Calculations on SiCO4 (C2) (at 7.5 GPa) with DFT-PBEsol yield a mean atomic volume of 11.0 A^3/atom.

Calculations on NaBaZrBiO6 (F-43m) with DFT-PBE yield a mean atomic volume of 15.1 A^3/atom.